{"formula": "Ge5S6", "sg": "C2/m", "xc": "DFT (r2SCAN)", "theoretical bandgap [eV]": 0.00}